First-principles data

| formula | space group | lab value | theory | remark | result |
|---|---|---|---|---|---|
| SrCu2FeO4 | P42/mmc | - | r2SCAN+U | - | highest magnetic moment on any atom 3.46 μB; saturation magnetic polarisation Js 0.29 T; spin polarization ratio at the Fermi energy (absolute value) 46 %; ferromagnetic stabilization energy relative to the lowest competing magnetic order 27 meV per magnetic atom |
| tetragonal Ba3 Cu1 O5 | I4/mcm | - | r²SCAN | - | highest magnetic moment on any atom 1.00 μB; saturation magnetic polarisation Js 0.23 T; spin polarization ratio at the Fermi energy (absolute value) 100 %; ferromagnetic stabilization energy relative to the lowest competing magnetic order 12 meV per magnetic atom |
| tetragonal Cr1 Np1 O6 Sr2 | I4/m | - | r2SCAN+U | - | highest magnetic moment on any atom 2.41 μB; saturation magnetic polarisation Js 0.00 T; ferromagnetic stabilization energy relative to the lowest competing magnetic order -10 meV per magnetic atom |
| orthorhombic Ba1 Fe2 O4 | Ama2 | Ba1 Fe2 O4 (Cmc21): ordered moment = 4.58 μB (for Fe) | GGA-PBE | - | highest magnetic moment on any atom 3.18 μB; saturation magnetic polarisation Js 0.00 T; ferromagnetic stabilization energy relative to the lowest competing magnetic order -659 meV per magnetic atom |
| tetragonal Ca1 Fe1 N2 | I-42d | - | r²SCAN | - | highest magnetic moment on any atom 2.41 μB; saturation magnetic polarisation Js 0.00 T; spin polarization ratio at the Fermi energy (absolute value) 0.0 %; ferromagnetic stabilization energy relative to the lowest competing magnetic order -397 meV per magnetic atom |
| tetragonal Ga1 Pt2 Si1 U1 | I4mm | - | r²SCAN | - | highest magnetic moment on any atom 2.54 μB; saturation magnetic polarisation Js 0.00 T; spin polarization ratio at the Fermi energy (absolute value) 0.0 %; ferromagnetic stabilization energy relative to the lowest competing magnetic order -25 meV per magnetic atom |
| tetragonal Cd1 Ni2 O4 | I4_1/amd | - | r²SCAN | the magnetic order is undecided | highest magnetic moment on any atom 0.87 μB; saturation magnetic polarisation Js 0.31 T; spin polarization ratio at the Fermi energy (absolute value) 100 %; ferromagnetic stabilization energy relative to the lowest competing magnetic order 4 meV per magnetic atom |
| tetragonal As1 Cr1 N1 Th1 | P4/nmm | - | r²SCAN | - | highest magnetic moment on any atom 3.08 μB; saturation magnetic polarisation Js 0.00 T; spin polarization ratio at the Fermi energy (absolute value) 0.0 %; ferromagnetic stabilization energy relative to the lowest competing magnetic order -177 meV per magnetic atom |
| CsKMnGa4O9 | Cm | - | r2SCAN+U | - | highest magnetic moment on any atom 2.65 μB; saturation magnetic polarisation Js 0.00 T; ferromagnetic stabilization energy relative to the lowest competing magnetic order -2.3 meV per magnetic atom |
| tetragonal Br2 N4 V1 | I4/mmm | - | r2SCAN+rVV10 | - | highest magnetic moment on any atom 1.77 μB; saturation magnetic polarisation Js 0.00 T; ferromagnetic stabilization energy relative to the lowest competing magnetic order -22 meV per magnetic atom |
| cubic Fe1 Sc1 | Pm-3m | - | GGA-PBE | - | highest magnetic moment on any atom 1.19 μB; saturation magnetic polarisation Js 0.30 T; spin polarization ratio at the Fermi energy (absolute value) 80 %; ferromagnetic stabilization energy relative to the lowest competing magnetic order 35 meV per magnetic atom |
| LiFeV2O7 | C2 | - | r2SCAN+U | - | highest magnetic moment on any atom 3.98 μB; saturation magnetic polarisation Js 0.00 T; ferromagnetic stabilization energy relative to the lowest competing magnetic order -9.3 meV per magnetic atom |
| tetragonal As2 Ni4 V1 | P4_2/mnm | - | r²SCAN | - | highest magnetic moment on any atom 2.34 μB; saturation magnetic polarisation Js 0.00 T; spin polarization ratio at the Fermi energy (absolute value) 0.0 %; ferromagnetic stabilization energy relative to the lowest competing magnetic order -31 meV per magnetic atom |
| orthorhombic H6 Ni1 V2 | Immm | - | r²SCAN | - | highest magnetic moment on any atom 1.29 μB; saturation magnetic polarisation Js 0.00 T; spin polarization ratio at the Fermi energy (absolute value) 0.0 %; ferromagnetic stabilization energy relative to the lowest competing magnetic order -183 meV per magnetic atom |
| K3Fe4Ni2As6 | C2/m | - | r²SCAN | - | highest magnetic moment on any atom 2.73 μB; saturation magnetic polarisation Js 0.00 T; spin polarization ratio at the Fermi energy (absolute value) 0.0 %; ferromagnetic stabilization energy relative to the lowest competing magnetic order -199 meV per magnetic atom |
| orthorhombic Co1 Cs1 S2 | Immm | - | r2SCAN+rVV10 | - | highest magnetic moment on any atom 2.22 μB; saturation magnetic polarisation Js 0.00 T; ferromagnetic stabilization energy relative to the lowest competing magnetic order -59.4 meV per magnetic atom |